Compound & Case & Theory & Remark & ΔG at 25 °C from the lower to the upper of the two points defining the ωB97M-V barrier [kJ mol⁻¹] \\
\hline
Ge-N bond breaking by aqueous HF etchant on surface-oxidized Ge nitride (surface cluster model Ge(OH)$_3$-NHGe(OH)$_3$) & associative attack at 1 molar etchant, with 3 more water molecules included explicitly & B3LYP-D4/C-PCM & this method missed its lab check & 21.9 \\
HCl attack on a Sc(OH)F(H$_2$O)-OSc(OH)$_2$(H$_2$O) cluster representing Sc$_2$O$_3$ with Sc–O bond rupture in aqueous medium & 3 more waters included explicitly, 1 mol dm⁻³ etchant with its components already associated, metal first takes up the new ligand & B3LYP-D4/C-PCM & this method missed its lab check; the metal has fewer neighbors than in many solids, so may react far more easily than its film; the metal may hold too few waters; ωB97M-V's barriers on metals are below measured ones; forms with a further bridge, which can be much lower, were left out & 50.9 \\
the aqueous cleavage of the Si-O bond of Si(OH)3-OB(OH)3⁻ (a cluster model of borosilicate glass) by water & 3 further explicit waters, in pure water, associative path & B3LYP-D4/C-PCM & this method missed its lab check & 119.2 \\
Si–O bond cleavage in Si(OH)$_3$-OAl(OH)$_2$(H$_2$O) (aluminum silicate cluster model) by H$_3$PO$_4$ in aqueous solution & associative attack at 1 molar etchant, with 3 more water molecules included explicitly & B3LYP-D4/C-PCM & this method missed its lab check; the metal has fewer neighbors than in many solids, so may react far more easily than its film; the metal may hold too few waters; forms with a further bridge, which can be much lower, were left out & 72.2 \\
the aqueous cleavage of the Si-H bond of SiF3-H by OH⁻ & 3 further explicit waters, etchant at 1 mol/L, associative path & B3LYP-D4/C-PCM & this method missed its lab check & 102.2 \\
aqueous-phase hydrolysis of the Si-N linkage by H$_3$O⁺ in the Si(CH$_3$)(NH$_2$)$_2$-NHSiH$_3$ cluster representing SiCN & associative attack at 1 molar etchant, with 3 more water molecules included explicitly & B3LYP-D4/C-PCM & this method missed its lab check; probably overstates the barrier, as another protonated group would leave first; ωB97M-V's Si-N barriers are far below those from measured etch rates & 64.6 \\
the aqueous cleavage of the Si-N bond of Si(NH2)3-N(SiH3)2 (a cluster model of silicon nitride) by H3PO4 & 3 further explicit waters, etchant at 1 mol/L, associative path & B3LYP-D4/C-PCM & this method missed its lab check; probably overstates the barrier, as another protonated group would leave first; ωB97M-V's Si-N barriers are far below those from measured etch rates & 61.3 \\
the aqueous oxidation of the Si-Si bond of Si(GeH3)2(OH)-SiH3 (a cluster model of SiGe) by HO2⁻ & 3 further explicit waters, etchant at 1 mol/L, multistep oxidation & B3LYP-D4/C-PCM & this method missed its lab check & 50.2 \\
F⁻ attack on a GeF$_3$-SnH$_3$ cluster representing GeSn with Ge–Sn bond rupture in aqueous medium & associative attack at 1 molar etchant, with 3 more water molecules included explicitly & B3LYP-D4/C-PCM & this method missed its lab check & 138.7 \\
reaction in water in which HF, acting with acetic acid, cleaves the Si–O bond of a Si(OSiH$_3$)(OH)$_2$-OSiH$_3$ cluster used to model SiO$_2$ & microsolvated by 3 additional H2O, c(preassociated etchant) = 1 mol/L, associative path & B3LYP-D4/C-PCM & this method missed its lab check & 57.0 \\
HF attack on a SiF$_3$-OSi(OH)$_2$F cluster representing SiO$_2$ with Si–O bond rupture in aqueous medium & associative attack at 1 molar etchant, with 3 more water molecules included explicitly & B3LYP-D4/C-PCM & this method missed its lab check & 10.1 \\
aqueous cleavage of the Si-O bond of Si(CH3)3-OSi(OH)3 (a cluster model of a silylated oxide or low-k film) by water (helped by H2SO4) & 1 M pre-complexed etchant, +3 explicit H2O, direct reaction, no adduct formed & B3LYP-D4/C-PCM & this method missed its lab check & 84.6 \\
cleavage of the In–O bond by aqueous OH⁻ in the InF$_2$(H$_2$O)-OIn(OH)$_2$(H$_2$O) cluster model of In$_2$O$_3$ & hydrolysis in 1 M etchant with 3 extra explicit solvent waters & B3LYP-D4/C-PCM & this method missed its lab check; the metal has fewer neighbors than in many solids, so may react far more easily than its film; the metal may hold too few waters; ωB97M-V's barriers on metals are below measured ones; forms with a further bridge, which can be much lower, were left out & 38.0 \\
the aqueous cleavage of the Si-O bond of SiF-O at a corner of the cage Si4O6, whose other corners bear H (a cluster model of SiO2) by water & 3 further explicit waters, in pure water, associative path & B3LYP-D4/C-PCM & this method missed its lab check & 23.5 \\
NH$_2$O⁻-induced splitting of the Si–N bond of the water-solvated silicon nitride cluster Si(NH$_2$)$_2$F-NHSiH$_3$ & associative attack at 1 molar etchant, with 3 more water molecules included explicitly & B3LYP-D4/C-PCM & this method missed its lab check; probably overstates the barrier, as another protonated group would leave first; ωB97M-V's Si-N barriers are far below those from measured etch rates & 68.3 \\
breaking of the Si–O bond in the SiO$_2$ model compound SiF$_3$-OSi(OH)$_3$ by HF combined with HCl under aqueous conditions & microsolvated by 3 additional H2O, c(preassociated etchant) = 1 mol/L, associative path & B3LYP-D4/C-PCM & this method missed its lab check & 29.3 \\